First-principles data

crystal; case; theory; remark; EB(Hf 4f7/2) (adsorbate-free surface E_vac = 0, calibrated to one experimental line) [eV]
fluorinated m-HfO2(001) with 7.6 bridging F/nm²; "surface Hf atom (bonded to 5 O and 2 F, and to N of the adsorbate; 1.3 Å below the adsorbate-free surface's top heavy atom) beside intact adsorbed N2H4, surface concentration Γ = 0.95 nm⁻²"; PBEsol ΔSCF on r2SCAN+rVV10 geometries; "its lab check passed, but had no case like this; one of several forms of this termination; the surface is metastable, as it has a lower form; its calibration, in a metal, may not carry over; less sure for a transition metal in a compound"; 22.53